{"compound": "tetragonal In₄Ca₉H", "space_group": "No. 87", "method": "DFT-r2SCAN", "spectral extent of optical hyperbolicity [eV]": 0.00, "⟨ε_2^inter⟩ (800–2500 nm)": 27}
{"compound": "triclinic AuPbAg₂Cl₆", "space_group": "No. 2", "method": "r²SCAN+rVV10", "mean energy of the filled gold 5d states measured from the valence band edge [eV]": -3.42, "Cl 3p orbital occupancy per atom": 5.5, "mean energy of the filled chlorine 3p states measured from the valence band edge [eV]": -3.04}
{"compound": "triclinic LiGaPO₄F", "space_group": "No. 2", "method": "DFT-r2SCAN", "Ga 4s orbital occupancy per atom": 0.5, "mean energy of the filled gallium 4s states measured from the valence band edge [eV]": -7.47, "Ga 4p orbital occupancy per atom": 0.7, "mean energy of the filled gallium 4p states measured from the valence band edge [eV]": -5.27, "P 3p orbital occupancy per atom": 1.1, "mean energy of the filled phosphorus 3p states measured from the valence band edge [eV]": -4.99}
{"compound": "tetragonal SnCrF₄", "space_group": "No. 109", "method": "r²SCAN+U", "linear pressure coefficient of E_g [meV/GPa]": -27.3, "calculated hydrostatic deformation potential of the gap (dE_g/dlnV) [eV]": 1.74, "calculated dE_g^dir/d ln V [eV]": 1.71, "logarithmic volume derivative of the magnetic moment": 0.02, "B [GPa]": 63.6}